Relaxed structures from a DFT study of interstitial K at the perfect screw dislocation in Si (Fd-3m)

They can include metastable forms and reference structures, such as a clean host or a free molecule. Learned potentials proposed many of the starting structures, and made any amorphous part.

The defect in the dipole's cell (KSi576, charge +1), relaxed in r2SCAN:
577
Lattice="20.3435 -18.8596 1.9249 19.8426 18.8596 -1.9245 0 0 15.3992" pbc="T T T"
Si 28.893 9.814 -0.95
Si 13.283 8.975 -0.71
Si 26.66 9.068 -0.734
Si 13.279 6.616 -0.639
Si 15.506 9.771 -0.557
Si 24.414 13.013 -0.573
Si 17.764 5.874 -0.466
Si 24.441 5.921 -0.532
Si 19.981 6.682 -0.453
Si 19.976 9.038 -0.495
Si 22.197 9.844 -0.535
Si 15.507 12.128 -0.524
Si 22.193 12.203 -0.482
Si 17.725 12.932 -0.444
Si 17.789 3.52 -0.327
Si 17.707 15.287 -0.308
Si 19.917 16.104 -0.286
Si 26.701 -0.379 0.039
Si 15.73 0.359 -0.037
Si 39.058 0.387 0.009
Si 19.847 18.455 -0.038
Si 32.488 0.326 0.088
Si 5.599 0.441 0.084
Si 24.64 -3.509 0.388
Si 13.503 -2.814 0.357
Si 30.52 -0.862 0.371
Si 5.488 2.785 0.36
Si 34.533 3.474 0.425
Si 26.861 -2.704 0.536
Si 11.319 -3.704 0.644
Si 32.31 2.669 0.589
Si 7.72 3.507 0.607
Si 11.308 -6.023 0.721
Si 28.747 0.592 0.651
Si 7.713 5.881 0.699
Si 29.154 -6.668 0.827
Si 30.015 6.675 0.862
Si 30.023 9.034 0.929
Si 9.056 -6.686 1.048
Si 9.928 6.648 1.043
Si 9.93 9.011 0.959
Si 31.386 -5.946 1.176
Si 27.759 6.021 1.18
Si 12.169 9.741 1.186
Si 25.545 9.855 1.235
Si 31.382 -3.574 1.261
Si 12.204 2.676 1.344
Si 27.732 3.704 1.3
Si 14.412 5.839 1.33
Si 25.546 12.218 1.3
Si 6.766 -2.665 1.38
Si 16.633 6.642 1.433
Si 23.321 6.708 1.401
Si 16.63 8.998 1.383
Si 23.319 9.066 1.372
Si 18.85 9.803 1.429
Si 14.392 12.901 1.396
Si 4.547 -3.485 1.502
Si 33.607 -2.8 1.545
Si 25.554 2.79 1.541
Si 14.425 3.482 1.482
Si 21.102 5.904 1.478
Si 18.845 12.158 1.473
Si 21.061 12.967 1.465
Si 10.286 -0.551 1.602
Si 18.91 2.734 1.631
Si 21.121 3.548 1.608
Si 21.035 15.32 1.608
Si 25.485 0.431 1.844
Si 33.634 -0.458 1.943
Si 16.773 -0.434 1.945
Si 23.321 -0.386 1.914
Si 2.195 0.416 1.91
Si 12.405 0.352 1.879
Si 18.977 0.383 1.889
Si 6.679 -0.34 2.029
Si 35.811 0.367 1.977
Si 19.161 -16.122 2.19
Si 21.373 -15.306 2.206
Si 21.274 -3.544 2.202
Si 16.83 -2.787 2.179
Si 23.483 -2.727 2.247
Si 21.351 -12.951 2.335
Si 19.089 -6.703 2.336
Si 21.307 -5.897 2.343
Si 14.619 -3.591 2.287
Si 35.681 2.71 2.293
Si 4.363 3.573 2.286
Si 16.888 -12.22 2.383
Si 23.57 -12.148 2.407
Si 16.878 -9.862 2.428
Si 23.569 -9.79 2.437
Si 19.1 -9.059 2.381
Si 14.633 -5.945 2.42
Si 14.664 -13.022 2.483
Si 25.796 -6.626 2.505
Si 10.155 -2.774 2.512
Si 12.416 -9.09 2.629
Si 25.79 -8.983 2.571
Si 12.418 -6.742 2.633
Si 28.049 -3.487 2.561
Si 31.152 3.515 2.614
Si 28.035 -5.858 2.69
Si 8.815 2.865 2.653
Si 31.153 5.874 2.721
Si 8.712 0.56 2.933
Si 28.893 9.834 2.908
Si 7.936 -5.866 3.039
Si 11.062 5.843 3.036
Si 32.526 -6.772 3.102
Si 28.709 0.665 3.053
Si 13.294 8.965 3.148
Si 26.656 9.097 3.144
Si 7.948 -3.497 3.157
Si 30.257 -2.733 3.158
Si 28.895 2.964 3.168
Si 11.063 3.478 3.179
Si 13.292 6.612 3.22
Si 26.645 6.748 3.154
Si 24.43 5.941 3.327
Si 15.512 9.769 3.295
Si 22.193 9.838 3.313
Si 15.514 12.125 3.328
Si 24.41 13 3.266
Si 17.756 5.867 3.383
Si 19.976 6.676 3.394
Si 19.972 9.033 3.354
Si 22.19 12.196 3.365
Si 17.73 12.931 3.409
Si 34.727 -3.604 3.459
Si 3.399 -2.718 3.485
Si 15.562 2.698 3.468
Si 17.778 3.511 3.52
Si 24.434 3.586 3.454
Si 17.71 15.286 3.546
Si 36.939 -2.791 3.563
Si 22.227 2.771 3.558
Si 19.918 16.104 3.57
Si 3.245 -0.378 3.823
Si 20.073 -0.406 3.844
Si 36.933 -0.442 3.845
Si 26.69 -0.34 3.761
Si 15.603 0.356 3.823
Si 22.25 0.42 3.811
Si 13.379 -0.46 3.927
Si 5.41 0.435 3.899
Si 32.517 0.367 3.905
Si 39.122 0.384 3.867
Si 19.867 18.453 3.852
Si 22.497 -16.094 4.105
Si 17.945 -3.573 4.12
Si 20.153 -2.757 4.094
Si 18.049 -15.337 4.154
Si 24.634 -3.492 4.231
Si 13.492 -2.804 4.207
Si 30.386 -0.536 4.153
Si 5.475 2.793 4.211
Si 18.018 -12.983 4.286
Si 24.69 -12.933 4.334
Si 20.236 -12.178 4.271
Si 20.225 -9.822 4.308
Si 22.447 -9.019 4.347
Si 15.756 -6.726 4.333
Si 22.438 -6.661 4.292
Si 17.973 -5.927 4.254
Si 26.855 -2.671 4.345
Si 34.536 3.494 4.273
Si 15.761 -9.082 4.369
Si 24.66 -5.854 4.384
Si 32.316 2.689 4.422
Si 13.545 -12.233 4.451
Si 26.913 -12.153 4.502
Si 13.543 -9.881 4.509
Si 26.914 -9.798 4.511
Si 11.26 -3.525 4.459
Si 7.66 3.682 4.492
Si 11.268 -5.899 4.558
Si 7.671 6 4.564
Si 29.154 -6.692 4.673
Si 30.014 6.672 4.708
Si 29.144 -9.05 4.753
Si 9.934 9.015 4.807
Si 30.021 9.032 4.777
Si 9.053 -6.663 4.907
Si 9.925 6.659 4.887
Si 31.404 -6.019 4.991
Si 31.413 -3.693 5.038
Si 27.776 5.966 5.047
Si 12.173 9.741 5.038
Si 27.76 3.621 5.146
Si 25.528 9.883 5.094
Si 6.775 -2.696 5.202
Si 12.215 2.647 5.225
Si 14.412 5.828 5.192
Si 16.632 8.994 5.237
Si 23.312 9.072 5.226
Si 25.531 12.234 5.159
Si 14.393 12.902 5.244
Si 4.553 -3.502 5.341
Si 14.435 3.466 5.345
Si 21.093 5.909 5.331
Si 16.634 6.636 5.288
Si 23.309 6.716 5.257
Si 18.853 9.801 5.282
Si 18.85 12.158 5.326
Si 21.069 12.969 5.318
Si 33.598 -2.813 5.38
Si 25.554 2.804 5.38
Si 8.691 0.531 5.454
Si 18.9 2.736 5.481
Si 21.109 3.555 5.462
Si 21.045 15.325 5.459
Si 25.568 0.451 5.643
Si 33.655 -0.458 5.745
Si 6.571 -0.372 5.736
Si 23.378 -0.376 5.747
Si 18.957 0.385 5.725
Si 16.771 -0.436 5.753
Si 2.22 0.414 5.818
Si 35.828 0.357 5.797
Si 12.302 0.322 5.876
Si 19.177 -16.126 6.04
Si 16.823 -2.786 6.022
Si 21.386 -15.314 6.056
Si 14.614 -3.594 6.134
Si 21.276 -3.537 6.052
Si 23.486 -2.718 6.093
Si 35.684 2.698 6.127
Si 4.363 3.571 6.143
Si 21.359 -12.959 6.185
Si 16.891 -12.21 6.234
Si 19.102 -9.052 6.234
Si 19.091 -6.697 6.189
Si 21.309 -5.892 6.193
Si 14.669 -13.009 6.337
Si 23.577 -12.158 6.257
Si 16.881 -9.854 6.28
Si 23.567 -9.802 6.285
Si 25.784 -6.662 6.344
Si 14.634 -5.948 6.262
Si 25.793 -9.023 6.413
Si 12.411 -6.727 6.436
Si 28.007 -3.522 6.374
Si 8.823 2.754 6.361
Si 12.411 -9.083 6.452
Si 28.011 -5.886 6.524
Si 10.166 -2.882 6.506
Si 31.128 3.486 6.451
Si 30.351 -0.589 6.642
Si 31.139 5.856 6.566
Si 10.268 -0.577 6.782
Si 28.89 9.826 6.755
Si 32.532 -6.777 6.948
Si 7.92 -5.859 6.899
Si 30.253 -2.907 6.886
Si 11.044 5.844 6.88
Si 7.918 -3.495 7.037
Si 28.887 2.83 7.028
Si 11.031 3.477 7.002
Si 26.636 6.763 6.979
Si 13.285 8.969 7.005
Si 26.65 9.103 6.981
Si 13.28 6.612 7.071
Si 15.507 9.768 7.145
Si 24.415 13.01 7.133
Si 17.765 5.874 7.239
Si 24.429 5.942 7.173
Si 19.976 9.038 7.21
Si 22.197 9.845 7.17
Si 15.508 12.126 7.178
Si 22.193 12.203 7.222
Si 34.725 -3.601 7.295
Si 3.419 -2.721 7.331
Si 15.582 2.702 7.332
Si 24.435 3.588 7.299
Si 19.982 6.682 7.252
Si 17.726 12.931 7.259
Si 36.934 -2.791 7.413
Si 22.227 2.772 7.404
Si 17.791 3.521 7.38
Si 17.705 15.286 7.394
Si 19.915 16.104 7.417
Si 26.57 -0.396 7.622
Si 32.364 0.302 7.628
Si 22.253 0.419 7.638
Si 13.57 -0.453 7.748
Si 3.378 -0.379 7.695
Si 20.057 -0.405 7.686
Si 36.899 -0.442 7.691
Si 15.735 0.362 7.671
Si 39.081 0.386 7.717
Si 28.655 0.585 7.74
Si 19.842 18.454 7.677
Si 5.601 0.44 7.788
Si 20.15 -2.755 7.943
Si 22.496 -16.093 7.969
Si 18.05 -15.34 7.997
Si 17.94 -3.567 7.969
Si 18.018 -12.987 8.132
Si 20.236 -12.182 8.117
Si 22.433 -6.67 8.14
Si 17.966 -5.923 8.104
Si 24.62 -3.515 8.071
Si 13.506 -2.811 8.059
Si 5.489 2.784 8.062
Si 34.523 3.463 8.102
Si 24.692 -12.934 8.194
Si 20.224 -9.827 8.156
Si 15.755 -9.082 8.219
Si 22.445 -9.025 8.194
Si 15.747 -6.725 8.185
Si 24.654 -5.872 8.226
Si 26.834 -2.706 8.181
Si 32.302 2.638 8.232
Si 13.529 -12.227 8.298
Si 11.321 -3.7 8.346
Si 7.72 3.508 8.308
Si 26.906 -12.137 8.4
Si 13.527 -9.863 8.356
Si 26.908 -9.789 8.387
Si 11.309 -6.018 8.422
Si 7.713 5.882 8.4
Si 29.147 -6.696 8.511
Si 29.144 -9.054 8.603
Si 30.016 6.677 8.554
Si 30.024 9.035 8.627
Si 9.928 6.65 8.745
Si 9.928 9.014 8.661
Si 9.057 -6.677 8.75
Si 31.391 -6.007 8.82
Si 31.406 -3.675 8.849
Si 27.749 3.701 8.941
Si 27.762 6.02 8.873
Si 12.161 9.763 8.891
Si 12.204 2.677 9.047
Si 14.411 5.842 9.04
Si 25.545 9.86 8.956
Si 25.547 12.222 9.012
Si 6.767 -2.665 9.083
Si 16.633 6.644 9.137
Si 23.321 6.712 9.113
Si 16.629 9 9.088
Si 23.319 9.069 9.08
Si 18.849 9.804 9.133
Si 14.384 12.907 9.092
Si 4.548 -3.487 9.207
Si 33.588 -2.826 9.219
Si 25.566 2.807 9.218
Si 14.425 3.485 9.189
Si 21.104 5.905 9.186
Si 18.843 12.159 9.177
Si 21.06 12.967 9.169
Si 10.286 -0.549 9.304
Si 18.915 2.734 9.339
Si 21.125 3.549 9.32
Si 21.033 15.321 9.311
Si 33.525 -0.47 9.53
Si 25.478 0.446 9.487
Si 23.32 -0.383 9.609
Si 35.748 0.35 9.621
Si 2.192 0.415 9.62
Si 12.405 0.354 9.582
Si 18.983 0.385 9.61
Si 16.778 -0.434 9.657
Si 6.681 -0.34 9.733
Si 19.164 -16.123 9.892
Si 21.374 -15.306 9.909
Si 21.275 -3.543 9.901
Si 16.833 -2.786 9.884
Si 23.485 -2.726 9.939
Si 21.351 -12.952 10.036
Si 19.089 -6.704 10.036
Si 21.308 -5.898 10.042
Si 14.621 -3.59 9.99
Si 35.657 2.694 9.976
Si 4.363 3.575 9.988
Si 16.883 -12.224 10.079
Si 23.57 -12.15 10.107
Si 16.876 -9.865 10.127
Si 23.567 -9.793 10.136
Si 19.099 -9.06 10.081
Si 14.634 -5.945 10.121
Si 28.734 0.575 10.143
Si 14.659 -13.031 10.172
Si 25.79 -6.634 10.194
Si 28.022 -3.506 10.207
Si 10.156 -2.773 10.214
Si 12.417 -9.089 10.328
Si 25.788 -8.989 10.267
Si 12.419 -6.741 10.334
Si 31.159 3.488 10.259
Si 28.028 -5.872 10.367
Si 30.701 -0.602 10.428
Si 8.815 2.867 10.354
Si 31.154 5.852 10.403
Si 8.714 0.562 10.634
Si 28.897 9.826 10.61
Si 7.937 -5.864 10.743
Si 30.278 -2.863 10.705
Si 11.06 5.849 10.738
Si 32.509 -6.742 10.804
Si 28.925 2.836 10.751
Si 7.949 -3.496 10.86
Si 11.062 3.482 10.88
Si 13.286 6.63 10.924
Si 26.667 6.71 10.866
Si 13.283 8.99 10.856
Si 26.667 9.071 10.854
Si 24.443 5.93 11.03
Si 15.507 9.778 10.996
Si 22.192 9.839 11.018
Si 15.504 12.135 11.029
Si 24.409 13.004 10.972
Si 34.716 -3.597 11.143
Si 17.757 5.867 11.086
Si 19.976 6.677 11.098
Si 19.972 9.033 11.057
Si 22.189 12.196 11.068
Si 17.722 12.938 11.109
Si 3.398 -2.717 11.188
Si 15.564 2.696 11.171
Si 17.779 3.511 11.224
Si 24.464 3.574 11.154
Si 17.698 15.293 11.245
Si 36.925 -2.787 11.26
Si 26.765 -0.358 11.327
Si 22.252 2.765 11.263
Si 19.909 16.107 11.269
Si 3.245 -0.378 11.528
Si 36.853 -0.438 11.529
Si 15.602 0.354 11.528
Si 22.303 0.416 11.535
Si 19.841 18.457 11.542
Si 13.378 -0.461 11.63
Si 20.109 -0.405 11.559
Si 5.41 0.437 11.601
Si 32.48 0.367 11.567
Si 39.067 0.381 11.564
Si 22.496 -16.094 11.809
Si 18.031 -15.348 11.849
Si 17.953 -3.573 11.823
Si 20.165 -2.757 11.799
Si 24.641 -3.492 11.92
Si 13.491 -2.805 11.908
Si 5.476 2.796 11.912
Si 18.009 -12.991 11.983
Si 24.691 -12.93 12.035
Si 20.23 -12.182 11.97
Si 20.223 -9.824 12.008
Si 22.447 -9.019 12.046
Si 15.757 -6.729 12.033
Si 22.442 -6.66 11.991
Si 17.976 -5.927 11.955
Si 26.87 -2.675 12.012
Si 34.52 3.48 11.968
Si 13.542 -12.244 12.142
Si 15.76 -9.086 12.067
Si 24.668 -5.854 12.08
Si 32.287 2.69 12.103
Si 26.914 -12.147 12.203
Si 13.541 -9.89 12.206
Si 26.915 -9.79 12.211
Si 11.26 -3.528 12.16
Si 7.66 3.687 12.193
Si 11.268 -5.902 12.259
Si 7.673 6.006 12.264
Si 29.147 -6.67 12.367
Si 30.028 6.642 12.4
Si 29.145 -9.034 12.452
Si 9.931 9.033 12.508
Si 30.024 9.01 12.474
Si 9.054 -6.669 12.608
Si 9.925 6.672 12.587
Si 31.378 -5.94 12.687
Si 31.396 -3.583 12.728
Si 27.821 5.859 12.735
Si 12.157 9.792 12.74
Si 27.834 3.466 12.847
Si 25.533 9.873 12.792
Si 6.774 -2.695 12.903
Si 12.213 2.647 12.923
Si 14.41 5.829 12.887
Si 16.629 8.998 12.934
Si 23.316 9.065 12.926
Si 25.534 12.227 12.858
Si 14.385 12.914 12.947
Si 4.553 -3.5 13.044
Si 14.432 3.467 13.041
Si 21.098 5.905 13.03
Si 16.631 6.639 12.986
Si 23.317 6.707 12.957
Si 18.85 9.804 12.98
Si 18.847 12.161 13.023
Si 21.066 12.972 13.015
Si 33.602 -2.816 13.08
K 29.417 0.117 13.098
Si 25.592 2.778 13.08
Si 8.691 0.532 13.153
Si 18.909 2.734 13.18
Si 21.121 3.55 13.16
Si 21.042 15.328 13.155
Si 25.737 0.436 13.341
Si 6.573 -0.371 13.435
Si 18.968 0.382 13.425
Si 33.542 -0.48 13.459
Si 16.778 -0.439 13.452
Si 23.494 -0.381 13.458
Si 2.202 0.416 13.512
Si 35.74 0.353 13.501
Si 12.297 0.322 13.574
Si 19.16 -16.128 13.738
Si 16.826 -2.789 13.722
Si 21.375 -15.316 13.754
Si 14.615 -3.598 13.833
Si 21.296 -3.533 13.753
Si 23.517 -2.721 13.8
Si 35.66 2.697 13.832
Si 4.361 3.574 13.841
Si 21.355 -12.96 13.884
Si 16.884 -12.217 13.932
Si 19.102 -9.054 13.933
Si 19.096 -6.697 13.889
Si 21.318 -5.889 13.894
Si 14.66 -13.02 14.033
Si 23.575 -12.155 13.957
Si 16.879 -9.858 13.979
Si 23.569 -9.798 13.985
Si 25.79 -6.65 14.049
Si 14.633 -5.952 13.961
Si 25.797 -9.014 14.114
Si 12.41 -6.736 14.135
Si 27.998 -3.494 14.093
Si 8.823 2.756 14.059
Si 12.411 -9.094 14.151
Si 28.018 -5.866 14.228
Si 10.164 -2.884 14.205
Si 31.136 3.473 14.185
Si 31.141 5.849 14.276
Si 10.265 -0.578 14.481
Si 7.92 -5.862 14.598
Si 30.241 -2.872 14.627
Si 11.044 5.847 14.576
Si 32.502 -6.706 14.662
Si 7.918 -3.497 14.736
Si 11.031 3.479 14.7
Si 26.657 6.715 14.654
Si 28.93 2.769 14.863
Si 34.716 -3.593 15.01
Si 3.416 -2.717 15.029
Si 15.581 2.7 15.024
Si 24.455 3.565 14.998
Si 36.926 -2.784 15.115
Si 22.241 2.763 15.099
Si 22.295 0.411 15.324
Si 13.567 -0.456 15.443
Si 3.374 -0.375 15.386
Si 20.084 -0.407 15.374
Si 36.865 -0.435 15.387
Si 20.158 -2.756 15.64
Si 22.492 -16.091 15.666
Si 18.034 -15.346 15.697
Si 17.945 -3.567 15.667
Si 18.011 -12.99 15.831
Si 20.231 -12.184 15.816
Si 22.439 -6.666 15.843
Si 17.968 -5.924 15.803
Si 24.693 -12.93 15.893
Si 20.224 -9.828 15.856
Si 15.755 -9.085 15.919
Si 22.446 -9.023 15.895
Si 15.748 -6.727 15.883
Si 24.662 -5.866 15.934
Si 13.532 -12.235 16.002
Si 26.908 -12.129 16.101
Si 13.526 -9.869 16.056
Si 26.912 -9.778 16.089
Si 29.147 -9.034 16.306
